First-principles data

Calculations on cesium titanium molybdenum oxide (Cs$_2$TiMo$_3$O$_{12}$) (space group P1) with r2SCAN yield an energy of formation of -2.38 eV/atom.
With r2SCAN, we obtain for bismuth scandate (BiScO$_3$) (space group R3c) an energy of formation of -2.54 eV/atom.
With r2SCAN, we obtain for Cr$_3$SiB$_4$ (space group Pmmm) an energy of formation of -0.32 eV/atom.
With r2SCAN, we obtain for ZnBe7O8 (space group C2) an energy of formation of -2.76 eV/atom.
With r²SCAN+rVV10, we obtain for α-Bi$_2$O$_5$Se an energy of formation of -1.26 eV/atom. As measured, it has a formation enthalpy of -959.49 kJ/mol (298.15 K, solution reaction calorimetry).
With r²SCANh, we obtain for lead titanium oxide (PbTiO$_3$) (space group P6$_3$mc) an energy of formation of -2.51 eV/atom. Experiment gives PbTiO3 (distorted CaTiO3 type, P4mm) a formation enthalpy of -286.5 kcal/mol (298 K).
Calculations on HfTa3V6Si2 (space group P3m1) with PBEsol yield an energy of formation of -0.35 eV/atom.
With PBEsol, we obtain for indium sulfide (In$_4$S$_5$) (space group P-3m1) an energy of formation of -0.53 eV/atom.
Calculations on NaMoO2 (space group P-1) with r²SCAN+U yield an energy of formation of -1.77 eV/atom.
With r2SCAN, we obtain for AgThPO (space group P4/nmm) an energy of formation of -2.07 eV/atom.
Calculations on bismuth tin telluride (Bi$_2$SnTe$_4$) (space group R-3m) with HSE06+D3 yield an energy of formation of -0.26 eV/atom. As measured, it has a formation enthalpy of -170.5 kJ/mol (298 K, EMF).
With r2SCAN, we obtain for intermetallic Ta$_8$WRe$_3$Au$_{12}$ (space group P4/mmm) an energy of formation of -0.10 eV/atom.
With r2SCAN, we obtain for nickel gallium germanide (Ni$_2$GaGe) (space group Pmm2) an energy of formation of -0.34 eV/atom.
With r2SCAN, we obtain for lanthanum tantalum vanadium oxide (La$_3$TaV$_2$O$_{12}$) (space group C2/c) an energy of formation of -3.34 eV/atom.
Calculations on Sc$_4$GeS$_3$ (space group R-3m) with r2SCAN yield an energy of formation of -1.82 eV/atom.
Calculations on Ca13Zr2Ir2 (space group I4/mmm) with r2SCAN yield an energy of formation of -0.22 eV/atom.
With r2SCAN, we obtain for Cd2SiO4 (space group Fd-3m) an energy of formation of -1.95 eV/atom.
Calculations on CdCu$_2$ Laves phase (space group P6$_3$/mmc) with r2SCAN yield an energy of formation of 0.00 eV/atom. As measured, CdCu2 (MgZn2 type (C14), P63/mmc) has a formation enthalpy of -6.4 kJ/mol, or -0.022 eV/atom (298 K).
With r2SCAN, we obtain for magnesium hafnium nitride (Mg$_4$Hf$_{11}$N$_{16}$) (space group I4/mmm) an energy of formation of -1.77 eV/atom.
Calculations on Cu2CdGeTe3S (space group Cm) with r²SCAN+rVV10 yield an energy of formation of -0.26 eV/atom.
Calculations on V$_2$P$_2$O$_7$ (space group C2/c) with r2SCAN yield an energy of formation of -2.40 eV/atom.
Calculations on hafnium palladium selenide (Hf$_4$Pd$_3$Se) (space group Amm2) with r2SCAN yield an energy of formation of -0.71 eV/atom.
Calculations on Al$_2$SiC (space group R3m) with r2SCAN yield an energy of formation of 0.01 eV/atom.
Calculations on PtAu3 (space group R-3m) with r2SCAN yield an energy of formation of 0.01 eV/atom.